First-principles data

[r²SCAN+rVV10] monoclinic Sr2GaGeP (P2_1/m, no. 11): distance to the next valence band = 0.58 eV
[r²SCAN] rhombohedral intermetallic Zr3Pt4 (R-3, no. 148): states at the Fermi level per eV per atom of its element (Zr 4d) = 0.63, states at the Fermi level per eV per atom of its element (Pt 5d) = 0.16